Computed values

Formula  Functional  Remark  Thermochemical threshold Eth(0 K) [eV]
electron-induced heterolytic cleavage BH₂(CF₃) → BH(CF₃)⁺ + H⁻ in the gas phase  CCSD(T)//ωB97X-D3(BJ)  not checked against measurements  12.71